Computed values

According to r2SCAN, the (021) surface of Sn3WO6 in C2/m has a specific surface energy of 0.3 J/m2.

At the Boltzmann equation in r2SCAN level, Ga₃ScHO₅ in C2/m, monoclinic (temperature: 300) shows a Tr(κL)/3 at 300 K from DFT (r2SCAN) and the Boltzmann transport equation of 12.14 W/m·K, a lattice thermal conductivity along the least conductive direction at 300 K (r2SCAN) of 5.10 W/m·K, a κph anisotropy (most conductive over least conductive direction) at T = 300 K in r2SCAN of 4.5, a mean relative phonon linewidth at 300 K (r2SCAN) of 1.3 % and a wave-like tunneling fraction of the lattice thermal conductivity at 300 K from the Boltzmann transport equation with r2SCAN of 2.38 %.